DFT results

* V3SiC2 (space group P63/mmc): r²SCAN computed band gap 0.00 eV